Computed values

* VW (Fd-3m), (110) face, slab thickness = 8.7 Å: AM05 N(E) within ~0.2 eV of E<sub>F</sub> 1.017 states/eV per atom
* BaNiSb (P2<sub>1</sub>3), (001) face, slab thickness = 10.2 Å: r²SCAN N(E) within ~0.2 eV of E<sub>F</sub> 0.621 states/eV per atom
* Hf<sub>3</sub>Mn<sub>2</sub>Ir (P4/mmm), (110) face, slab thickness = 8.9 Å: r²SCAN N(E) within ~0.2 eV of E<sub>F</sub> 0.572 states/eV per atom, spin polarisation near the Fermi level -52.19 %, largest local magnetic moment (spin contribution) 3.349 μB
* Sc<sub>2</sub>TiAs<sub>3</sub> (I4/mmm), (110) face, slab thickness = 8.0 Å: MVS N(E) within ~0.2 eV of E<sub>F</sub> 0.341 states/eV per atom
* BaMgAu2, (11-20) film, about 14 Å thick (on the ordered crystal's own axes): DFT-LDA N(E) within ~0.2 eV of E<sub>F</sub> 0.508 states/eV per atom
* AlB2-type HfB<sub>2</sub>, (10-11) face, slab thickness = 6.4 Å: r²SCAN N(E) within ~0.2 eV of E<sub>F</sub> 0.263 states/eV per atom
* PdAu2Sn2Sb2 (C2/m), (010) surface, 10.6 Å film: r²SCAN N(E) within ~0.2 eV of E<sub>F</sub> 0.438 states/eV per atom
* MoRu<sub>3</sub>Si<sub>2</sub> (P4/mmm), (101) face, slab thickness = 11.0 Å: HSE N(E) within ~0.2 eV of E<sub>F</sub> 0.414 states/eV per atom
* Zr<sub>5</sub>Fe<sub>4</sub>Rh (P4/mmm), (101) face, slab thickness = 9.3 Å: DFT-LDA N(E) within ~0.2 eV of E<sub>F</sub> 1.064 states/eV per atom, spin polarisation near the Fermi level -8.85 %, largest local magnetic moment (spin contribution) 2.269 μB
* Ca<sub>6</sub>NiSb<sub>2</sub> (P-62m), (10-10) face, slab thickness = 21.4 Å: GGA-PBEsol N(E) within ~0.2 eV of E<sub>F</sub> 0.613 states/eV per atom
* Zr<sub>2</sub>ZnAl, (010)-cut slab, thickness t ≈ 8 Å (ordered-cell indices), Mg substitution at the outermost Al sites: r²SCAN N(E) within ~0.2 eV of E<sub>F</sub> 1.068 states/eV per atom
* MoCo<sub>3</sub>Si<sub>5</sub> (P3m1): MGGAC N(E) within ~0.2 eV of E<sub>F</sub> 0.197 states/eV per atom
* Sc<sub>2</sub>RuSn (P4/mmm): vdW-DF-cx (remark: doubtful) N(E) within ~0.2 eV of E<sub>F</sub> 0.340 states/eV per atom
* NbCo<sub>3</sub>Al<sub>2</sub> (P4/mmm), (110) face, slab thickness = 7.8 Å: GGA-PBEsol N(E) within ~0.2 eV of E<sub>F</sub> 0.950 states/eV per atom
* SrPtAuSn<sub>2</sub>, (100)-cut slab, thickness t ≈ 9 Å (ordered-cell indices), In substitution at the outermost Sn sites: HSE (remark: doubtful) N(E) within ~0.2 eV of E<sub>F</sub> 0.398 states/eV per atom
* YMnFeGe<sub>2</sub> (I-4m2), (100) face, slab thickness = 5.8 Å: r²SCAN N(E) within ~0.2 eV of E<sub>F</sub> 0.458 states/eV per atom, spin polarisation near the Fermi level 17.26 %, largest local magnetic moment (spin contribution) 3.750 μB
* MnCo<sub>2</sub> (Cmcm), (010) face, slab thickness = 12.7 Å: mBEEF N(E) within ~0.2 eV of E<sub>F</sub> 1.071 states/eV per atom, spin polarisation near the Fermi level -40.73 %, largest local magnetic moment (spin contribution) 3.292 μB
* Sr2IrZn (R3m), (11-20) surface, 10.8 Å film: vdW-DF N(E) within ~0.2 eV of E<sub>F</sub> 0.638 states/eV per atom
* Nb<sub>2</sub>Ru (P-3m1): BLYP N(E) within ~0.2 eV of E<sub>F</sub> 0.539 states/eV per atom
* Zr<sub>2</sub>ZnIn (I4/mmm), (100) face, slab thickness = 10.8 Å: DFT-LDA N(E) within ~0.2 eV of E<sub>F</sub> 1.046 states/eV per atom
* Ta2Ru (P4/mmm): BEEF-vdW N(E) within ~0.2 eV of E<sub>F</sub> 0.872 states/eV per atom
* TiBi<sub>4</sub> (C2/c), (001) face, slab thickness = 4.5 Å: r2SCAN+SOC N(E) within ~0.2 eV of E<sub>F</sub> 0.564 states/eV per atom
* HfCrP (P-62m), (10-10) face, slab thickness = 5.7 Å: r²SCAN N(E) within ~0.2 eV of E<sub>F</sub> 0.447 states/eV per atom, spin polarisation near the Fermi level -60.54 %, largest local magnetic moment (spin contribution) 2.529 μB
* Pt4Cu3Al3 (P3m1), (11-20) surface, 4.2 Å film: HSE (remark: doubtful) N(E) within ~0.2 eV of E<sub>F</sub> 0.261 states/eV per atom
* Cu<sub>2</sub>SnTe<sub>3</sub> (Imm2), (010) face, slab thickness = 12.9 Å: DFT-LDA N(E) within ~0.2 eV of E<sub>F</sub> 0.100 states/eV per atom
* LiCeCu<sub>2</sub>P<sub>2</sub>, (11-20)-cut slab, around 8 Å in thickness: BEEF-vdW N(E) within ~0.2 eV of E<sub>F</sub> 0.641 states/eV per atom, spin polarisation near the Fermi level 91.84 %, largest local magnetic moment (spin contribution) 1.021 μB
* ZrAg<sub>2</sub> (I4/mmm): r²SCAN N(E) within ~0.2 eV of E<sub>F</sub> 0.526 states/eV per atom, mean Fermi velocity ⟨v<sub>F</sub>⟩ 2.475 10⁵ m/s
* NaCrF6 (Fm-3m): GGA-PBEsol N(E) within ~0.2 eV of E<sub>F</sub> 0.977 states/eV per atom, spin polarisation near the Fermi level 100 %, VRH shear modulus G 8.11 GPa, E<sub>Hill</sub> 21.59 GPa, second-order elastic constant C<sub>11</sub> 51.87 GPa, second-order elastic constant C<sub>12</sub> 6.12 GPa
* NiAu2Zn3, (101) film, about 9 Å thick (on the ordered crystal's own axes): GGA-PBEsol N(E) within ~0.2 eV of E<sub>F</sub> 0.321 states/eV per atom
* Y<sub>2</sub>PtSi, (001)-cut slab, thickness t ≈ 7 Å (ordered-cell indices), Lu substitution at the outermost Y sites: HSE N(E) within ~0.2 eV of E<sub>F</sub> 0.240 states/eV per atom
* Hf<sub>3</sub>NbN<sub>4</sub> (R-3m), (11-20) face, slab thickness = 6.3 Å: optPBE-vdW N(E) within ~0.2 eV of E<sub>F</sub> 0.542 states/eV per atom
* Ti2FePt (P4/mmm), (110) surface, 4.0 Å film: r²SCAN N(E) within ~0.2 eV of E<sub>F</sub> 0.780 states/eV per atom